Simulation summary

Task: estimate the transition-state theory on r2SCAN+rVV10 result for one H2O molecule in a-Al2SiO5 (at the bottleneck of one simulation cell, within a ring of 4 Al, 2 Si and 6 O, centered 1.54 Å from the nearest atom of the unperturbed glass, shortest contact H···O 1.48 Å) (remark: not checked against measurements; a learned potential made the glass; bonds of the glass change; for the intact gas, which may also react with the glass; a lower path may be missing; uncertain by an order of magnitude or more; a real film may be far more permeable).
Answer: decadic logarithm of the gas permeability coefficient in mol·m⁻¹·s⁻¹·Pa⁻¹ for that cell at infinite dilution and 200 °C -21.9, decadic logarithm of the gas permeability coefficient in mol·m⁻¹·s⁻¹·Pa⁻¹ for that cell at infinite dilution and 400 °C -20.2 and decadic logarithm of the gas permeability coefficient in mol·m⁻¹·s⁻¹·Pa⁻¹ for that cell at infinite dilution and 900 °C -18.3

Q: What does r²SCAN give for a Ga atom (bonded to 5 O; 3.99 Å from the defect) at an O vacancy holding one H (charge -1; as H on metal; the missing O was bonded to 3 In and 1 Zn; nearest metals In at 1.7 Å, In at 2.0 Å, In at 2.3 Å, In at 3.5 Å and In at 3.9 Å) in amorphous phase of In-Ga-Zn-O with 10:1:1 cation stoichiometry (remark: such values missed their lab check; a learned potential made the glass; it may ionize in a larger cell; metals trap two of the electrons, and in HSE06 such forms are almost never as stable as charge +1)?
A: The ⁷¹Ga quadrupolar coupling constant C_Q is 16.4 MHz and the EFG tensor asymmetry is 0.13.

Task: estimate the r²SCAN result for interstitial H at the coincidence interface of Al-terminated θ-CuAl2(001) with TiN(001) (lowest-energy interstitial position, area per solute 0.72 nm², commensurate at 1:4 surface cells, twist angle of 0°, in-plane strains of 0.3% and 0.3% in TiN) (remark: not checked against measurements; an idealized interface, with no sites tried inside the TiN).
Answer: energy change on segregation from an interstitial site in bulk CuAl2 (negative if energetically favourable) -0.47 eV

Task: estimate the optB88-vdW//rev-vdW-DF2 result for WO2Cl on W(110) (remark: the same calculation in rev-vdW-DF2 missed its lab check on binding energies).
Answer: adsorption Gibbs free energy ΔG_ads(T, p) at T = 200 °C and p = 10 Pa, harmonic approximation -3.80 eV, adsorption Gibbs free energy ΔG_ads(T, p) at T = 300 °C and p = 10 Pa, harmonic approximation -3.51 eV and adsorption Gibbs free energy ΔG_ads(T, p) at T = 400 °C and p = 10 Pa, harmonic approximation -3.21 eV

Q: What does B3LYP-D4/C-PCM with 12 explicit outer waters give for [Al(C6H13NO4)(OH)(H2O)4]2+ (solvent: water) (octahedral, singlet, ligand bound by 1 carboxyl O, protonated at alcohol O ×2 and amine N; ligand, in any protonation state: bicinate)?
A: The ⟨r(Al–O_carboxyl)⟩ is 1.929 Å, the mean Al–OH bond distance is 1.823 Å, the average Al–OH₂ bond length is 1.930 Å, the number of H-bonds donated by the solute to the outer waters is 8 and the hydrogen-bond number NHB (donor: outer waters, acceptor: solute) is 4.

Task: estimate the r²SCAN result for Mo solute atom at the [001] symmetric tilt Σ5 (310) grain boundary in face-centred cubic Ir (1 solute atom per 0.94 nm²) (remark: not checked against measurements).
Answer: FS segregation energy with the solute in its most stable site on either fracture surface, substitutional site in bulk Ir as zero (negative = bound) -0.27 eV

Task: estimate the binary-encounter-Bethe (BEB) theory on Hartree-Fock orbitals with an ωB97M-V threshold result for gaseous AlMe3(NHMe2) (name: (dimethylamine)trimethylaluminium) (remark: not checked against measurements).
Answer: Maxwellian-averaged ionization rate coefficient at an electron temperature of 2 eV 6.6e-16 m³/s, Maxwellian-averaged ionization rate coefficient at an electron temperature of 3 eV 4.7e-15 m³/s, Maxwellian-averaged ionization rate coefficient at an electron temperature of 5 eV 2.9e-14 m³/s and Maxwellian-averaged ionization rate coefficient at an electron temperature of 10 eV 1.5e-13 m³/s

Q: What does RPBE//rev-vdW-DF2 give for Al(CH3)3 on the Al-terminated CuAl2(001) slab (θ phase, initial Cl adatom density 8.2 per nm²) (1.46 nm² of surface per periodic cell) (remark: a rough estimate, and no saddle; the path's top lies elsewhere)?
A: The energy barrier for the molecule to penetrate the adlayer, relative to the gas phase is 2.09 eV.